Cu2TaO4 (P-1)
functional: r2SCAN+U+rVV10
density ρ: 7.84 g/cm^3
energy above the convex hull of competing phases: 77 meV atom⁻¹

Ni2Cu5Sn6Bi2 (P-3m1)
functional: r²SCAN
density ρ: 8.89 g/cm^3
E_coh per atom: 3.54 eV per atom
total density of states (TDOS) at EF: 0.34 per eV per atom

Bi3CrGeVO12 (P2_1/m)
functional: r²SCAN
density ρ: 6.09 g/cm^3
energy above the convex hull of competing phases: 18 meV atom⁻¹
E_coh per atom: 4.73 eV per atom

Ba4Bi2RhIrO10 (C2)
functional: r²SCAN
density ρ: 8.00 g/cm^3
energy above the convex hull of competing phases: 74 meV atom⁻¹
E_coh per atom: 4.90 eV per atom